formula	space group	system	theory	p contribution to the site's PAW-sphere spin magnetisation [electrons]
wurtzite gallium(III) nitride	P6<sub>3</sub>mc	Ga-site Cr, charge -1, spin 2, about C3v symmetry, nucleus: N with 4 Ga at 1.93 to 1.96 Å, 4.95 Å from the atom with the most spin, mean of 6 alike	HSE	0.002